Calculated properties

1. hexagonal Os (10-10)/trigonal La<sub>2</sub>O<sub>3</sub> (01-11) stack: r2SCAN+rVV10 d<sub>min</sub> (film–substrate) 1.99 Å, interfacial dipole 2.24 eV
2. monoclinic InTaO<sub>4</sub> (010)/rhombohedral Sb<sub>2</sub>Te<sub>2</sub>Se (0001) stack: r2SCAN+rVV10 ideal work of separation (W<sub>sep</sub>) 0.39 J m⁻², d<sub>min</sub> (film–substrate) 3.08 Å, interfacial dipole 0.38 eV